First-principles data

- bare Ta(110), full inhibitor layer of butanethiol (bound by BuSH → C4H9S* + ½ H2), 1.23 nm² cell, 5.7 molecules per nm²: r²SCAN+rVV10 electronic work function (eWF) 2.09 eV
- clean TiN(100) surface, reaction [C6H6N]* + Ru(acac)2(CO)2 → [C6H6N]Ru(acac)2(CO)* + CO (Ru(acac)2(CO)2 = bis(acetylacetonato)dicarbonylruthenium) at a full inhibitor layer of aniline (bound by aniline → C6H6N* + ½ H2; 4.5 per nm²), supercell area 1.78 nm², p_gas = 10 Pa: transition-state theory on rev-vdW-DF2//r²SCAN+rVV10 (remark: not checked against measurements; from a constrained structure, not a true saddle; the final products' energy is unknown; with estimated vibrations) log10(r_net / s⁻¹) per site at 150 °C, competing reactions neglected -73.8, log10(r_net / s⁻¹) per site at 250 °C, competing reactions neglected -60.7, log10(r_net / s⁻¹) per site at 350 °C, competing reactions neglected -51.7
- Ru(0001) (clean surface), (cyclopentadienyl)tris(dimethylamido)hafnium adsorbed on a full inhibitor layer of (dimethylamino)dimethyl(octyl)silane (bound by SiMe2(nOct)(NMe2) → SiC12H28N* + ½ H2; 1.9 per nm²), less one molecule per cell,, supercell area 1.57 nm², p_gas = 10 Pa: transition-state theory on rev-vdW-DF2//r²SCAN+rVV10 (remark: not checked against measurements; a better pose may have been missed; the inhibitors move aside, over an unknown barrier; the reference layer relaxed to a lower form; with estimated vibrations) log10 of the equilibrium fractional coverage by the intact molecule at 250 °C, ignoring reactions -4.3
- Pt(111) (clean surface), reaction C6H17N2Si* → CH2* + C5H15N2Si* at a full inhibitor layer of bis(dimethylamino)dimethylsilane (bound by SiMe2(NMe2)2 → SiC6H17N2* + ½ H2; 1.2 per nm²), 1.67 nm² supercell: transition-state theory on r²SCAN+rVV10 (remark: this method missed its lab check on layers' densities and losses; the products may lie far above their lowest places; with estimated vibrations) log10 of the backward rate constant (s⁻¹) at 250 °C 0.8
- W(110) (clean surface), reaction C8H20NSi* + H2O → SiMe2(nBu)(NMe2) + OH* at a full inhibitor layer of butyl(dimethylamino)dimethylsilane (bound by SiMe2(nBu)(NMe2) → SiC8H20N* + ½ H2; 2.0 per nm²), 1.48 nm² supercell: r²SCAN+rVV10 Bader partial charge on the reacting C atom in the transition-state structure -1.20 e, Bader partial charge on the reacting N atom in the transition-state structure -1.46 e, Bader partial charge on the reacting O atom in the transition-state structure -1.25 e, Bader partial charge on the reacting H atom in the transition-state structure 0.49 e
- bare Cu(111), bis(ethylcyclopentadienyl)ruthenium adsorbed on a full inhibitor layer of (dimethylamino)dimethyl(octyl)silane (bound by SiMe2(nOct)(NMe2) → SiC12H28N* + ½ H2; 1.3 per nm²), less one molecule per cell,, 1.48 nm² cell: rev-vdW-DF2//r²SCAN+rVV10 (remark: not checked against measurements) molecular adsorption energy, E(surface + molecule) − E(surface) − E(molecule) -1.20 eV
- non-crystalline HfO2 with 6.7 surface OH groups per square nanometer, Si3H8 adsorbed, supercell area 1.19 nm², p_gas = 10 Pa: transition-state theory on r²SCAN+rVV10 (remark: not checked against measurements; one patch of a glass that a learned potential made) log10 of the equilibrium fractional coverage by the intact molecule at 250 °C, ignoring reactions -6.3
- non-crystalline SiO2 with 4.1 surface OH groups per square nanometer, tricarbonyl(trimethylenemethane)ruthenium adsorbed on a full inhibitor layer of phenylphosphonic acid (bound by PhPO3H2 + OH* → PC6H6O3* + H2O; 3.4 per nm²), 1.45 nm² supercell: r²SCAN+rVV10 (remark: one patch of a glass that a learned potential made; the slab has a lower form) min. d(H···H) between adsorbate and inhibitor 2.22 Å, h(Ru) of the precursor above the uppermost heavy atom of the unperturbed layer 1.7 Å, Q_Bader(adsorbate) 0.00 e
- native cobalt oxide, modelled as wurtzite CoO(0001) with 5.7 bridging OH/nm², MoO2Cl2 adsorbed on a full inhibitor layer of aniline (bound by aniline + OH* → C6H6N* + H2O; 3.6 per nm²), 1.40 nm² supercell: HSE06-D3(BJ)//r²SCAN+rVV10 (remark: not checked against measurements; includes a rearrangement of the surface) molecular adsorption energy, E(surface + molecule) − E(surface) − E(molecule) -1.93 eV
- Si(100)-(2×1) surface with one NH2 and one H per dimer and all NH2 groups aligned on one side of the row, reaction Ru(tmm)(CO)3 → Ru(tmm)(CO)2* + CO (Ru(tmm)(CO)3 = tricarbonyl(trimethylenemethane)ruthenium), supercell area 1.18 nm², p_gas = 10 Pa: transition-state theory on ωB97M-V//r²SCAN+rVV10 (remark: not checked against measurements) Arrhenius activation energy for product desorption into the gas phase at 250 °C 0.11 eV, lg(k_des/s⁻¹) for gaseous product desorption, T = 250 °C 12.8
- 0.50 ML O/Mo(110) in the (2×1) phase (3-fold hollow sites), tetrakis(dimethylamido)hafnium adsorbed on a full inhibitor layer of butanethiol (bound by BuSH → C4H9S* + ½ H2; 5.0 per nm²), 1.82 nm² supercell: transition-state theory on r²SCAN+rVV10 (remark: not checked against measurements; with estimated vibrations) decadic logarithm of the molecular desorption rate constant in s⁻¹ at 150 °C 11.9
- hydroxylated wurtzite ZnO(0001), with 5.6 bridging OH per nm², reaction O-[C3H9Si]* + MoO2Cl2 → O-MoOCl2(O[C3H9Si])* at a full inhibitor layer of (dimethylamino)trimethylsilane (bound by SiMe3(NMe2) + H* → SiC3H9* + C2H7N; 2.8 per nm²), 1.44 nm² cell, gas at 10 Pa: transition-state theory on rev-vdW-DF2//r²SCAN+rVV10 (remark: not checked against measurements; from a constrained structure, not a true saddle; other bonds change too; the polar slab has an unscreened field; the top may be a constrained point on the way into the layer; with estimated vibrations) Arrhenius activation energy of the surface reaction starting from the adsorbed state at 400 °C 1.27 eV, lg(k/s⁻¹) for the reaction starting from the adsorbed state, 400 °C 1.7, log10 of the backward rate constant (s⁻¹) at 400 °C -3.3, log10 of the reactive sticking probability at 400 °C -14.1
- non-crystalline Al2O3 with 7.2 surface OH groups per square nanometer, reaction SiMe2Cl2 → SiMe2Cl* + Cl* (with one of the surface's OH pulled off it and onto the Si in the product's settled form, so that the unit has no bond to the surface; SiMe2Cl2 = dichlorodimethylsilane), supercell area 1.11 nm², p_gas = 10 Pa: transition-state theory on ωB97M-V//r²SCAN+rVV10 (remark: r2SCAN+rVV10 missed its lab check on sticking probabilities; a lower path may exist; one patch of a glass that a learned potential made; the slab has a lower form; with estimated vibrations) lg(k/s⁻¹) for the reaction starting from the adsorbed state, 250 °C 1.2
- β-Si3N4(0001) with 6.0 OH and 6.0 NH per nm², carrying the product of Ru(chd)(CO)3 → Ru(chd)(CO)2* + CO, reaction Ru(chd)(CO)2* + H2 → RuH(CO)2(chd·H)* (and then RuC8H10O2 leaves to the gas), supercell area 1.50 nm², p_gas = 10 Pa: transition-state theory on ωB97M-V//r²SCAN+rVV10 (remark: not checked against measurements; a higher saddle may lie on the way; a lower path may exist; an unconfirmed saddle; the adsorbed and transition states count from slightly different forms of the surface; the reference surface relaxed to a lower form; the saddle may be that of another motion; the slab has a lower form; with estimated vibrations) lg(k/s⁻¹) for the reaction starting from the adsorbed state, 250 °C 1.8
- amorphous MoO3 surface bearing 4.1 OH groups per square nanometer, a model of the native oxide on Mo metal, tricarbonyl(trimethylenemethane)ruthenium adsorbed on a full inhibitor layer of ethanol (bound by EtOH + OH* → C2H5O* + H2O; 3.4 per nm²), supercell area 1.46 nm², p_gas = 10 Pa: transition-state theory on optB88-vdW//r²SCAN+rVV10 (remark: not checked against measurements; one patch of a glass that a learned potential made; with estimated vibrations) log10 of the equilibrium fractional coverage by the intact molecule at 250 °C, ignoring reactions -5.3